Computed values

compound & space group & method & remark & result \\
\hline
Ti2NbWN2 & P4mm & r²SCAN & - & resistivity times mean free path, ρλ (along c) 44.65 10⁻¹⁶ Ω m² \\
ScNbGa & P4/nmm & LDA & doubtful: it includes the strain energy of another functional's geometry & energy of formation -0.4 eV/atom \\
SrMg2In & F-43m & vdW-DF3-opt2 & - & energy of formation -0.2 eV/atom \\
Rb3YBr6 & R-3 & PBEsol & - & shear modulus (Hill average) 4.08 GPa; Young's modulus (Hill average) 11.00 GPa; elastic constant C11 21.90 GPa; elastic constant C12 12.30 GPa; elastic constant C13 7.95 GPa \\